Computed values

LaPO (space group Cmcm) was studied in DFT (r2SCAN), where its ωp equals 3.49 eV, its r.m.s. Fermi speed equals 6.97 ×10⁵ m/s, its product of resistivity and mean free path equals 34.0 ×10⁻¹⁶ Ω m², its lowest plasma frequency ωp equals 0.29 eV, its largest principal value of ωp equals 5.64 eV and its resistivity × MFP along the best axis equals 14.7 ×10⁻¹⁶ Ω m².
Y7In3N2 (space group Cmmm) was studied in DFT (r2SCAN), where its reflectivity for light of wavelength 450 nm equals 51 %, its reflectivity for light of wavelength 550 nm equals 49 %, its reflectivity for light of wavelength 633 nm equals 52 % and its reflectivity for light of wavelength 650 nm equals 52 %.
Within DFT (r2SCAN), SnZnTb (space group P6_3/mmc) is found to have a B0 of 71 GPa.
Al2Ca3N4 (space group P2_12_12_1) was studied in DFT (r2SCAN), where its minimum Al–N interatomic distance equals 1.83 Å and its minimum Ca–N interatomic distance equals 2.31 Å.